At the r2SCAN level, a neutral C vacancy (site 3 of 3) in Sn3Si4C3 (space group P1) (30-atom cell) shows a max. displacement of host atoms of 1.311 angstrom.

According to HSE06, a neutral N interstitial in LaZrNO2 (space group Pnma) (40-atom cell) has a max. displacement of host atoms of 0.533 angstrom.

At the r2SCAN level, neutral Oᵢ in Nb₄B₂SnGe (space group P6̄m2, no. 187) (32-atom cell) shows a max. displacement of host atoms of 0.534 angstrom.

According to r2SCAN, neutral Bᵢ in BaNi₂Ga₂ (space group Cmcm, no. 63) (30-atom cell) has a max. displacement of host atoms of 1.099 angstrom.